Simulation summary

DFT-HSE06 gives BaNaSb (P-62m) a theoretical Eg (direct) of 1.37 eV.

DFT-HSE06 gives GaCl2 (Pnna) a theoretical Eg (direct) of 4.85 eV.

DFT-HSE06 predicts that rosiaite (PbSb2O6) has a theoretical Eg (direct) of 3.75 eV.

r²SCAN+rVV10 predicts that Rb2SiCl6 (Fm-3m) has a theoretical Eg (direct) of 3.53 eV.

DFT-HSE06 predicts that GaYSe2 (R-3m) has a theoretical Eg (direct) of 1.86 eV.

DFT-HSE06 predicts that rhombohedral AlSmO3 (remark: 4f levels left out) has a theoretical Eg (direct) of 6.24 eV.

r²SCAN+rVV10 gives InCsO2 (P6_3/mmc) a theoretical Eg (direct) of 2.75 eV.

DFT-r2SCAN gives BaBr2·2H2O (P4/nmm) a theoretical Eg (direct) of 4.91 eV.